Calculations on a S atom occupying an O lattice site in MgSeO3 (Pnma) (8d site (0.18, 0.08, 0.36)) with DD-RSH-CAM yield a trap level Et − Ev (4+/2+) of 1.28 eV, a trap depth Ec − Et (4+/2+) of 5.82 eV, a trap level Et − Ev (2+/0) of 1.90 eV and a trap depth Ec − Et (2+/0) of 5.20 eV. With DFT-HSE06, we obtain for an interstitial W atom in 4H-SiC (P6_3mc) a trap level Et − Ev (4+/3+) of 0.15 eV, a trap depth Ec − Et (4+/3+) of 2.99 eV, a trap level Et − Ev (3+/2+) of 0.59 eV, a trap depth Ec − Et (3+/2+) of 2.56 eV, a trap level Et − Ev (2+/+) of 1.21 eV and a trap depth Ec − Et (2+/+) of 1.93 eV. Calculations on a complex of a Zn atom occupying a Ga lattice site and a S atom occupying an O lattice site in beta-Ga2O3 with PBE0 yield a trap level Et − Ev (3+/+) of 2.12 eV and a trap level Et − Ev (+/-) of 2.35 eV. With DD-RSH-CAM, we obtain for Te vacancy in MgCdTe2 (Cm) (site 2a at 0.31 0 0.44) (remark: further charges may be stable) a trap level Et − Ev (2+/0) of 1.57 eV, a trap depth Ec − Et (2+/0) of 1.36 eV, a trap level Et − Ev (0/2-) of 2.37 eV and a trap depth Ec − Et (0/2-) of 0.55 eV.